DFT-r2SCAN run on silver tin phosphide (AgSn2P) in R-3m, (21-34) face finished: γ_surf = 0.51 J/m²
DFT-PBEsol run on CGaTi2 MAX phase(20-21) surface in P63/mmc finished: γ_surf = 2.26 J/m²
DFT-r2SCAN run on bismuth indium gallium oxide (Bi17In6GaO36) in P1, (2-10) face finished: γ_surf = 0.37 J/m²
r2SCAN+rVV10 run on Y4Mg3Zn intermetallic in P4/mmm, (001) face finished: γ_surf = 1.10 J/m²
r2SCAN+rVV10 run on As2Te3(001) surface in P21/m finished: γ_surf = 0.17 J/m²
DFT-r2SCAN run on cubic HfO2(111) surface finished: γ_surf = 1.10 J/m²
optB86b-vdW run on SnGe2As3 in C2/m, (20-1) surface finished: γ_surf = 0.20 J/m²
DFT-r2SCAN run on GdZn3 intermetallic in Pnma, (112) face finished: γ_surf = 1.19 J/m²
DFT-r2SCAN run on Cu16Ge8HgS32Zn7(212) surface in P-42m (remark: may be polar) finished: γ_surf = 0.59 J/m²
RPBE run on zinc tin bismuth antimonide (ZnSnBiSb) in R3m, (10-11) face finished: γ_surf = 0.28 J/m²
DFT-r2SCAN run on WRu2Zn intermetallic in Fm-3m, (221) face finished: γ_surf = 3.04 J/m²
DFT-r2SCAN run on Zr3Bi in I-4, (001) surface finished: γ_surf = 1.23 J/m²
DFT-PBEsol run on Zr6Rh7Ga16 intermetallic in Fm-3m, (110) face finished: γ_surf = 1.57 J/m²
DFT-r2SCAN run on K2S3Te(023) surface in P21/c finished: γ_surf = 0.16 J/m²
DFT-r2SCAN run on Cu2S2Se2SnZn(101) surface in Fmm2 (remark: may be polar) finished: γ_surf = 0.46 J/m²
DFT-r2SCAN run on Mg3Ga2Ge3 in Pnma, (203) surface finished: γ_surf = 0.70 J/m²